First-principles data

formula  system  functional  remark  oxygen K-edge XAS onset (0.25 Mb cross-section threshold) [eV]  O K-edge absorption centroid position in the 528–548 eV window [eV]  X-ray absorption peak energy Ep (O K edge, 1st of 4 peaks) [eV]  energy position of oxygen K-edge XANES peak 2 of 4 [eV]  O K-edge photoabsorption peak location (no. 3 of 4) [eV]  E_peak (O K-edge XAS, peak 4 of 4) [eV]
a-InGaZnO4 (low density, 5.24 g/cc)  O atom (neighbours Ga at 1.87 Å (which has 4 O), Ga at 1.94 Å (5 O), Zn at 1.99 Å (4 O)), undefected host, quenched structure no. 2, broadening width 1 eV, energies corrected to reproduce the experimental peak in ZnO  r2SCAN with a full core hole  such values missed their lab check; a learned potential made the glass  531.93  538.90  534.1  536.6  541.1  545.3